Calculated properties

Within PET-OMat-S (machine-learned potential), a neutral Ta vacancy in Ta2O5 (Cmmm) (28-atom cell, Ta-rich) is found to have a formation enthalpy of 13.08 eV.